Q: What does TASK on r2SCAN+rVV10 geometries give for a shorted capacitor of polar (Pca21) Hf0.5Zr0.5O2 (001) between Ti-ended TiN(111) electrodes (8 cation planes thick, ordered alloy, rock-salt TiN strained to fit the film, abrupt single-domain model, polarization counted from cubic fluorite, with Ta in place of the metal of the electrode's first plane at its top interface, at the bottom electrode) (remark: the same calculation in r2SCAN+rVV10 missed its lab check; includes any change in the interface's bonding)?
A: The switching-induced shift of the electron injection barrier (P away from minus toward the electrode) is 0.69 eV.

Q: What does PBEsol with a finer k-mesh on r2SCAN+rVV10 geometries give for a shorted capacitor of polar (Pca21) Hf0.5Zr0.5O2 (001) between Mo(110) electrodes (8 cation planes thick, ordered alloy, bcc Mo strained to fit the film, abrupt single-domain model, polarization counted from cubic fluorite, with Zn in place of all the outermost cations and 1 O removed for each outermost cation at its top interface, at the top electrode) (remark: the same calculation in r2SCAN+rVV10 missed its lab check; includes any change in the interface's bonding)?
A: The switching-induced shift of the electron injection barrier (P away from minus toward the electrode) is 0.66 eV.

Task: estimate the PBEsol on r2SCAN+rVV10 geometries result for the short-circuited Ir/PbZr0.5Ti0.5O3/Ir heterostructure (tetragonal P4mm film, all layers (001)-oriented) (17 cation planes thick, ending in PbO, ordered alloy, fcc Ir strained to fit the film, abrupt single-domain model) (remark: the same calculation in r2SCAN+rVV10 missed its lab check; includes any change in the interface's bonding).
Answer: switching-induced shift of the electron injection barrier (P away from minus toward the electrode) -0.07 eV

Task: estimate the LDA on r2SCAN+rVV10 geometries result for a wurtzite Al0.67Sc0.33N(0001) thin-film capacitor with its top and bottom Pt(111) electrodes shorted together (8 cation planes thick, ordered alloy with zigzag chains of the rarer cation, fcc Pt strained to fit the film, abrupt single-domain model, with Mo in place of the metal of the electrode's first plane at its top interface, at the bottom electrode) (remark: the same calculation in r2SCAN+rVV10 missed its lab check; an electrode reconstructed; includes any change in the interface's bonding).
Answer: switching-induced shift of the electron injection barrier (P away from minus toward the electrode) -0.43 eV

Task: estimate the spin-polarized r2SCAN+rVV10 on geometries relaxed without spin result for t-PbZr0.5Ti0.5O3(001) (space group P4mm) between Ir-terminated IrAl(001) electrodes in short circuit (17 cation planes thick, ending in PbO, ordered alloy, CsCl-type IrAl strained to fit the film, abrupt single-domain model) (remark: the same calculation in r2SCAN+rVV10 missed its lab check; the electrode is strained by up to 5.7%; includes any change in the interface's bonding).
Answer: switching-induced shift of the electron injection barrier (P away from minus toward the electrode) -0.16 eV

Q: What does LDA on r2SCAN+rVV10 geometries give for the NiSi2/Ga0.67Sc0.33N/NiSi2 stack in short circuit ((0001)-oriented wurtzite film, Si-terminated (111) electrodes) (film 8 cation layers thick, zigzag-chain ordering of the rarer cation, CaF2-type NiSi2 coherently strained to the film, abrupt monodomain model) (remark: the same calculation in r2SCAN+rVV10 missed its lab check; includes any change in the interface's bonding)?
A: The switching-induced shift of the electron injection barrier (P away from minus toward the electrode) is 0.08 eV.

Q: What does TASK on r2SCAN+rVV10 geometries give for the short-circuited Ru(0001)/Pca2_1-HfO2(111)/Ru(0001) heterostructure (6 cation planes thick, hcp Ru strained to fit the film, abrupt single-domain model, polarization counted from cubic fluorite, with 1/2 O added and 1/2 H added for each outermost cation at its top interface, at the bottom electrode) (remark: the same calculation in r2SCAN+rVV10 missed its lab check; includes any change in the interface's bonding)?
A: The switching-induced shift of the electron injection barrier (P away from minus toward the electrode) is -0.21 eV.

Task: estimate the LDA on r2SCAN+rVV10 geometries result for FE Hf0.5Zr0.5O2(111) (Pca2_1) between (111)-oriented platinum plates with no voltage across them (6 cation planes thick, ordered alloy, fcc Pt strained to fit the film, abrupt single-domain model, polarization counted from cubic fluorite, with 1/2 O added for each outermost cation at its top interface, at the bottom electrode) (remark: the same calculation in r2SCAN+rVV10 missed its lab check; an electrode reconstructed; includes any change in the interface's bonding).
Answer: switching-induced shift of the electron injection barrier (P away from minus toward the electrode) 0.20 eV